Calculated properties

Compound, Space group, Case, Functional, Remark, Result
AgAlSeS, "I2_12_12_1, No. 24", -, HSE06, -, computed band gap 2.70 eV
Pt2Br5ClI2, "Cm, No. 8", -, HISS+SOC, doubtful: it includes the strain energy of another functional's geometry, mixing energy relative to PtCl3I and PtBr3I in the C2/m structure 12.45 meV/atom
NbWSiC3, "P3m1, No. 156", -, PBEsol, -, DOS near EF (about ±0.2 eV) 0.437 states/eV per atom
A15 V3Ge, "Pm-3n, No. 223", -, HSE12s, -, DOS near EF (about ±0.2 eV) 0.948 states/eV per atom
Si3GeC4, "P-43m, No. 215", -, PBEsol, -, Voigt–Reuss–Hill shear modulus 176.4 GPa; modulus of elasticity (Hill average) 414.4 GPa; max. Γ phonon freq. (computed cell) 801.8 cm⁻¹; mixing energy relative to SiC and GeC in the F-43m structure 5.145 meV/atom; polycrystalline Poisson's ratio ν (Hill average) 0.175; Vickers hardness (empirical model) 26.63 GPa
Cu2ZnGeTe4, "I-4, No. 82", ε_biax = -0.5% in the (001) plane, PBEsol, -, V/N 26.5 Å3/atom
Pb4Se2STe, "Cm, No. 8", -1% [001] uniaxial strain, GFN1-xTB (tight binding), without LO-TO splitting, highest-frequency Γ mode without LO–TO splitting 249 cm⁻¹
PtCu2In, "I-4m2, No. 119", -, WC, -, DOS near EF (about ±0.2 eV) 0.336 states/eV per atom; mean Fermi velocity ⟨vF⟩ 8.395 10⁵ m/s
CaInVF6, "P312, No. 149", -0.75% [0001] uniaxial strain, PBEsol+DMFT, -, maximum PM-phase persistent d-shell moment 1.964 Bohr magnetons; max. instantaneous d moment 2.081 Bohr magnetons
AlInGaAsP2, "C222_1, No. 20", -, SOGGA, doubtful, εs 13.2
Ba2BiSbO6, R-3, "+2% biaxial strain in the (0001) plane, other dimensions held", PBEsol, -, εs 40.5
PbSn5Se6, "C2/m, No. 12", -, MACE-MPA-0 (machine-learned potential), -, E_f -0.46 eV atom⁻¹